DFT results

Q: What does HSE06 give for ThK₂Sb₂ (P3̄m1, no. 164)?
A: The elastic stiffness coefficient c13 is 11.53 GPa, the elastic stiffness coefficient c33 is 16.27 GPa, the elastic stiffness coefficient c44 is 13.87 GPa, the Hill-averaged Poisson ratio is 0.219, the longitudinal acoustic velocity (polycrystalline average) is 2.729 km/s and the polycrystalline shear wave velocity is 1.637 km/s.

Q: What does PBEsol give for ScAgSiSe₄ (I4̄, no. 82)?
A: The elastic stiffness coefficient c13 is 25.41 GPa, the elastic stiffness coefficient c33 is 36.80 GPa, the elastic stiffness coefficient c44 is 8.51 GPa, the Hill-averaged Poisson ratio is 0.371, the longitudinal acoustic velocity (polycrystalline average) is 3.087 km/s and the polycrystalline shear wave velocity is 1.397 km/s.

Q: What does HSE06 give for Rh₂WMg (P4/mmm, no. 123)?
A: The elastic stiffness coefficient c13 is 130.1 GPa, the elastic stiffness coefficient c33 is 235.4 GPa, the elastic stiffness coefficient c44 is 123.2 GPa, the Hill-averaged Poisson ratio is 0.263, the longitudinal acoustic velocity (polycrystalline average) is 5.254 km/s and the polycrystalline shear wave velocity is 2.980 km/s.

Q: What does PBEsol give for SrCaICl₃ (R3m, no. 160)?
A: The elastic stiffness coefficient c13 is 18.39 GPa, the elastic stiffness coefficient c33 is 16.51 GPa, the elastic stiffness coefficient c44 is 13.03 GPa, the Hill-averaged Poisson ratio is 0.321, the longitudinal acoustic velocity (polycrystalline average) is 3.023 km/s and the polycrystalline shear wave velocity is 1.552 km/s.